Simulation summary

Mo3V4 in R-3m by r2SCAN-L -> DOS within ~0.4 eV of E_F 0.995 states/eV per atom
copper(II) oxide (CuO) in P42/mmc, bismuth-on-copper substitution, 1 out of 16 by r²SCAN -> DOS within ~0.4 eV of E_F 0.543 states/eV per atom
Mn2Ni9Pt in Cmmm by GGA-PBEsol -> DOS within ~0.4 eV of E_F 1.343 states/eV per atom, degree of spin polarisation around E_F -12.93 %, largest atomic spin magnetic moment 3.129 μB
Ba2Ru7O18 in P-1 by HSE12s -> DOS within ~0.4 eV of E_F 0.319 states/eV per atom
Al5CoCu2Ru2 in P4mm by r2SCAN+rVV10 -> DOS within ~0.4 eV of E_F 0.382 states/eV per atom, degree of spin polarisation around E_F 1.01 %, largest atomic spin magnetic moment 0.661 μB
AlNZr3 in Cmcm by r2SCAN+SOC -> DOS within ~0.4 eV of E_F 0.548 states/eV per atom
ReSe4Zr, bismuth-on-rhenium substitution in a sheet, 1 out of 6 by HSE -> DOS within ~0.4 eV of E_F 0.247 states/eV per atom
ordered BaLaSb0.25As0.75 in Amm2 by GGA-PBEsol (remark: doubtful: it relaxed to a cell whose proportions differ from the given one's by over 8%) -> DOS within ~0.4 eV of E_F 0.989 states/eV per atom, G_VRH 16.38 GPa, Young's modulus (Voigt–Reuss–Hill average) 42.86 GPa, highest Gamma-point phonon wavenumber of the calculated cell 143.3 cm^-1, alloy formation enthalpy from the I4/mmm parent compounds BaLaSb and BaLaAs 8.087 meV per atom, ν_VRH 0.309
AuCa2NPt in P4/mmm by HSE03 -> DOS within ~0.4 eV of E_F 0.390 states/eV per atom
AlCaMg in C2/m, neutral magnesium on the aluminum site, simulation box of 36 atoms by HSE12s -> DOS within ~0.4 eV of E_F 0.472 states/eV per atom
Ag7Al3 in P-1, tin-on-aluminum substitution (next to 12 Ag), 1 out of 9 by GGA-PBEsol (remark: doubtful) -> DOS within ~0.4 eV of E_F 0.262 states/eV per atom
Mg3AuN in Pm-3m, neutral Mg interstitial, 40-atom cell by vdW-DF2 (remark: doubtful) -> DOS within ~0.4 eV of E_F 0.313 states/eV per atom
GeIrNi7Si7 in Pm, gold-on-nickel substitution (site 7 of 7), 1 out of 14 by optPBE-vdW -> DOS within ~0.4 eV of E_F 0.306 states/eV per atom
ordered Hf0.5Ti0.5Al in P4/mmm, zirconium-on-hafnium substitution, 1 out of 8 by r2SCAN+SOC -> DOS within ~0.4 eV of E_F 0.734 states/eV per atom
Mo2Ta3W3 in P-1 by optB88-vdW -> DOS within ~0.4 eV of E_F 0.527 states/eV per atom
As4Ba2Cu3Mg in P-4m2, neutral carbon at an interstitial site, simulation box of 30 atoms by r²SCAN -> DOS within ~0.4 eV of E_F 0.282 states/eV per atom